According to r2SCAN+rVV10, RhSnTe4 in C2/m has an interband ε2 (3 eV) of 17 and an interband ε2 (5 eV) of 8.2.

According to r2SCAN meta-GGA, Sc₃RuIn in Fmmm, #69 has a quadrupole coupling size (In) of 38.3 MHz and a highest NQR line (In) of 6.09 MHz.